DFT results

Formula  Symmetry  System  Theory  Remark  Density of states within about 0.4 eV of the Fermi level [states/eV per atom]
Ta3Ge5Si  C2, #5  point defect Nb_Ta (next to 7 Ge and 3 Si), 1/9 substitution  rev-vdW-DF2  -  0.317
ordered Ba0.5Sr0.5NbO3  P4/mmm, #123  point defect N_O (site 3 of 3), dopant: N, 16.7%  SCAN  -  0.189
In3NAsSb  P3m1  Se substituting for As, 1 in 4  DFT-LDA  doubtful  0.210
HfNbO4  P-4m2, #115  point defect Zr_Hf, 1/4 substitution  DFT-LDA  doubtful  0.509
Hf2TaC3  Immm, #71  -  r²SCAN  -  0.206
β-Ti3Au  -  -  r²SCAN  -  1.004
zirconium disilicide  C2/c, #15  -  rev-vdW-DF2  -  0.247
Ta5Ge3  I4/mcm, #140  point defect As_Ge (10-fold site), dopant: As, 16.7%  r²SCAN  -  0.405